Calculated properties

[DFT (PBE)] Ni3TiSc2Si3 in Amm2: ρ = 5.15 g/cm3, energy relative to the most stable decomposition products = 52 meV/atom, atomisation energy per atom = 5.43 eV atom⁻¹, electronic density of states at the Fermi level N(EF) = 0.69 per eV per atom